DFT-LDA predicts that CsCl-type cobalt monosilicide (remark: doubtful: it includes the strain energy of another functional's geometry) has an energy difference ΔE with respect to the P213 phase of 217.1 meV/atom.